{"formula": "ordered Si0.25Ge0.75", "sg": "P3m1", "xc": "PET-MAD-S 1.6 (machine-learned potential)", "mean atomic volume [Å^3/atom]": 22}
{"formula": "ordered In0.25Ga0.75Te", "sg": "P3m1", "xc": "rVV10", "N(E) within ~0.2 eV of EF [states/eV per atom]": 0.031}
{"formula": "Hf2ZrAl", "sg": "Pmm2", "case": "-0.8% biaxial strain in the (010) plane", "xc": "DFT (r2SCAN)", "N(E) within ~0.2 eV of EF [states/eV per atom]": 0.803, "average band velocity magnitude at EF [10⁵ m/s]": 2.781}
{"formula": "InGaPSb", "sg": "Pmm2", "xc": "DFT (r2SCAN)", "cell length a [Å]": 4.205, "b lattice parameter [Å]": 4.265, "c [Å]": 6.063, "ρ_calc [g cm⁻³]": 5.151, "nearest-neighbor distance averaged over all atoms [Å]": 2.530}
{"formula": "SnGe3O8", "sg": "C2/m", "case": "+1% uniaxial strain along [001], other dimensions held", "xc": "RPBE", "hole conductivity effective mass (directional harmonic mean) [m_e]": 1.397}
{"formula": "ordered Sn3Mg0.5Zn0.5O4", "case": "two-dimensional crystal, +1% biaxial strain in its plane", "xc": "hybrid DFT (HSE06)", "calculated direct band gap [eV]": 3.649}
{"formula": "C5HfNb2Ta2", "sg": "P1", "case": "P1 order", "xc": "AM05", "remark": "doubtful: it includes the strain energy of another functional's geometry", "formation enthalpy [eV atom⁻¹]": -0.8}
{"formula": "Co3Cu2", "sg": "P3m1", "xc": "AM05", "calculated energy band gap [eV]": 0.0}